Calculated properties

At the rev-vdW-DF2 level, Al(Me-amd)(CH3)2 adsorbed on Al-terminated RuAl(100) (Me-amd: N,N'-dimethylacetamidinate) shows a longest C-N bond length within the adsorbate of 1.54 Å and a C-C bond length within the adsorbate of 1.53 Å. At the rev-vdW-DF2 level, Ti(CH3NCH2)(N(CH3)2) adsorbed on Si-terminated C54-TiSi2(111) shows a longest C-N bond length within the adsorbate of 1.48 Å. According to rev-vdW-DF2, Al(iPr-amd)Cl adsorbed on Al-terminated θ-CuAl2(001) (iPr-amd: N,N'-diisopropylacetamidinate) has a longest C-N bond length within the adsorbate of 1.57 Å and a Al-Cl bond length within the adsorbate of 2.17 Å. According to rev-vdW-DF2, Co(CH$_3$CH(CH$_2$)NC(CH$_3$)NCH(CH$_3$)CH$_3$) adsorbed on Co/Si-terminated CoSi(100) has a longest C-N bond length within the adsorbate of 1.51 Å and a Co-C bond length within the adsorbate of 2.08 Å.